DFT results

## atomic N adsorbed as a layer on the Al- and Ru-terminated (110) face of RuAl, N coverage of 5.3 atoms/nm²
r2SCAN+rVV10 on rescaled rev-vdW-DF2 geometries results
remark: the same calculation in rev-vdW-DF2 missed its lab check on pure metals; the slab may have a lower magnetic state
average adsorption energy per N atom relative to NH3(g) − 3/2 H2(g), negative if exothermic: 0.21 eV

## amorphous InGaZnO_x (In/Ga/Zn molar ratio 1/3/6), Ga atom (bonded to 4 O; 3.42 Å from the defect) at an O vacancy (charge +2; the missing O was bonded to 1 In, 1 Ga and 2 Zn; nearest metals Ga at 2.2 Å, Zn at 2.2 Å, Zn at 2.3 Å, In at 2.5 Å and Zn at 2.9 Å)
HSE06 on r2SCAN geometries results
remark: such values missed their lab check; a learned potential made the glass
⁷¹Ga quadrupolar coupling constant C_Q: 10.6 MHz

## a-InGaZnO4 (6.9 OH/nm²), O atom (in C6H17HfN2O; bonded to H and Hf) of the adsorbed product of the step O-Hf(NEtMe)3* + H2O → O-Hf(NEtMe)2(OH)* + HNEtMe (earlier: Hf(NEtMe)4 binds at O-H and loses NEtMe as HNEtMe), adsorbate coverage of 0.86 per nm²
PBEsol ΔSCF on r2SCAN+rVV10 geometries results
remark: not checked against measurements; one small patch, and a learned potential made the glass; the surface is metastable, as it has a lower form; the product may have lower forms
shift in O 1s core ionisation energy relative to oxygen attached to 2 H in H2O gas: -3.94 eV

## monoclinic Ga2O3, Sn-for-Ga substitution paired with a Be-for-Ga substitution (Sn_{Ga}–Be_{Ga}), charge +1, spin 1/2, on the Ga site with 4 O at a mean 1.84 Å and the Ga site with 6 O at a mean 2.00 Å, about Cs symmetry, nucleus: Ga with 6 O at 1.92 to 2.10 Å, 2.1 Å from the atom with the most spin, mean of 2 alike
r2SCAN on HSE06 geometries results
remark: the isotropic part lacks core polarization; in a test radical the isotropic part was over 25% off the all-electron value
⁶⁹Ga isotropic hyperfine coupling: -48.9 MHz
⁶⁹Ga anisotropic hyperfine parameter b (A∥ = a + 2b): -1.14 MHz

## initially clean α-Al2O3(1-102) surface with 8.2 O atoms per nm² each replaced by 2 F, surface area of 1.22 nm² per cell
r2SCAN+rVV10 results
remark: a rebuilt layer, which a real surface needn't reach
mean Bader charge before the modification, lifted surface Al bonded to 3 F of the added atoms: 2.58 e
mean Bader charge of lifted surface Al bonded to 3 F from the added atoms, after modification: 2.61 e

## Si dangling bond with N, N, O back bonds plus an extra SH, near the interface of Si4O5N2 and Si(001), 4.1 Å into the a-Si4O5N2 from interface 1
HSE06 results
remark: one site in one model; the site was built around H, so may be tight; a lower structure may be missing; not checked against measurements
passivation reaction energy (negative if exothermic) exchanging atoms with orthorhombic S8 and H2 molecules (Fermi level at mid-gap of Si): 0.22 eV
ΔE_pass (from H2S, 1/2 H2 released, EF at Si midgap, negative if exothermic): 0.65 eV

## clean rutile TiO2(110) slab, ordered monolayer of the alcohol C18H38O (R-OH → RO* + H*, R = octadecyl, H* on a surface anion)
r2SCAN+rVV10 on rev-vdW-DF2 geometries results
remark: not checked against measurements; sensitive to the slab's thickness; a small difference, which magnifies errors; at one density or more, protons moved, so the layer isn't quite the equation's product
differential reaction energy per molecule from 2.61 to 3.49 molecules/nm² (negative = favorable): -3.1 eV

## excess Ga atom in non-crystalline Ta50N32O18, relaxed from the largest voids, site-averaged
RPBE on r2SCAN geometries results
remark: the same calculation in r2SCAN missed its lab check; a learned potential made the glass; a lower path may be missing; single hops understate the barrier to diffusion
single-hop diffusion barrier, easiest hop: 1.51 eV
saddle-point energy of the lowest-barrier hop relative to bulk Ga: 2.61 eV

## Mn diffusion along the [1-100] symmetric tilt boundary with a (11-21) boundary plane in hcp Ru
RPBE results
remark: the same calculation in r2SCAN missed its lab check
substitutional manganese energy relative to the most stable manganese state there: 0.00 eV
excess energy of the Mn_Ru–V_Ru defect complex over the most favorable Mn state there: 1.74 eV

## wet-chemical oxidation of the Ge-Ge bond in the germanium model cluster Ge(OH)3-GeH3 by aqueous H2O2 containing HCl, 3 extra explicit H2O, preassociated etchant at 1 mol/L, multistep oxidation
ωB97M-V/SMD//B3LYP-D4 results
remark: this method missed its lab check; a lower path may exist; ωB97M-V's barriers for Ge and SiGe are far above those from measured etch rates
gas-phase electronic term ΔE‡_gas of the Gibbs energy of activation at 25 °C: 20.7 kJ/mol
ΔΔG‡_solv (continuum model, 25 °C): 32.3 kJ/mol
ZPE correction to the activation free energy at 25 °C: 4.2 kJ/mol
thermal enthalpy contribution to the Gibbs free energy of activation at 25 °C: 2.1 kJ/mol
entropic contribution (−TΔS‡) to the Gibbs free energy of activation at 25 °C: 51.1 kJ/mol

## TiSi (space group Pnma), Bi on Si's site
PBEsol on r2SCAN geometries results
remark: not checked against measurements
dissolution energy of Bi with elemental bulk Bi and Si as reference states: 3.32 eV

## amorphous InGaZnO_x (In/Ga/Zn molar ratio 2/3/1), O atom (neighbours Zn at 2.00 Å (which has 4 O), Ga at 2.05 Å (5 O), In at 2.15 Å (6 O), In at 2.32 Å (6 O)), quenched sample no. 2, free of defects, convolved with a 1 eV broadening function, energies calibrated on the observed peak of ZnO
r2SCAN with a full core hole results
remark: such values missed their lab check; a learned potential made the glass
O K-edge XANES onset energy at σ = 0.25 Mb: 532.23 eV
center of gravity of the O K-edge absorption from 528 to 548 eV: 538.18 eV
energy position of peak 1 of 3 in the O K-edge X-ray absorption near-edge structure: 534.3 eV
energy position of oxygen K-edge XANES peak 2 of 3: 539.6 eV
energy position of peak 3 of 3 in the O K-edge absorption spectrum: 547.0 eV